{"compound": "CdZn5S3Te3", "space_group": "P3m1", "method": "r²SCAN", "remark": "doubtful: two programs disagree under PBEsol", "lattice thermal conductivity along the c axis at 300 K [W/(m K)]": 2.179}